Calculations on MgTi2O5 (space group Pmmn, #59) with PBE yield a ΔE relative to Cmcm of 142.4 meV/atom.